DFT results

DD-PBE0 on HSE06 geometries gives Fe on Hf's site in HfZrO4 in Pc (polar orthorhombic phase, Hf and Zr in alternate (001) planes, charge +2, spin 2, about C1 symmetry, nucleus: Fe with 6 O at 1.79 to 1.94 Å, part of the defect and with the most spin) (remark: a lower, rearranged state exists; the ground state is unsure) a ∫(ρ↑ − ρ↓) dV over the atom's Voronoi cell of 2.658 electrons.
transition-state theory on ωB97M-V//r2SCAN+rVV10 gives the reaction O-H* + MoO2(acac)2 → O-MoO(OH)(acac)2* (MoO2(acac)2 = bis(acetylacetonato)dioxomolybdenum) on β-Si3N4(0001) with 6.0 OH and 6.0 NH per nm² (1.50 nm² cell, gas at 10 Pa) (remark: r2SCAN+rVV10 missed its lab check on sticking probabilities; a higher saddle may lie on the way; an unconfirmed saddle; from a constrained structure, not a true saddle; the product can fall back, so it assumes a further step that takes 1 s; the slab has a lower form; with estimated vibrations) a log10 of the site-normalized net reaction rate in s⁻¹ at 150 °C, with competing channels neglected of -9.6, a log10 of the site-normalized net reaction rate in s⁻¹ at 250 °C, with competing channels neglected of -10.6, a log10 of the site-normalized net reaction rate in s⁻¹ at 350 °C, with competing channels neglected of -11.5 and a log10 of the site-normalized net reaction rate in s⁻¹ at 450 °C, with competing channels neglected of -12.2.
B2GP-PLYP-D3(BJ)//ωB97X-D3(BJ) predicts that the gas-phase dissociative ionization e⁻ + AlH(nBu) → Al(nBu)⁺ + H + 2 e⁻ (remark: not checked against measurements) has a reaction threshold energy from thermochemistry at 0 K of 9.11 eV.
HSE06 on r2SCAN+rVV10 geometries gives the 8-formula-unit perovskite SrHfO3 cell containing 2 Y in place of Sr and 1 vacant Sr site (min-energy config. found, stress = 0, SG Pm) (remark: not checked against measurements) a calculated band-gap energy of 5.93 eV.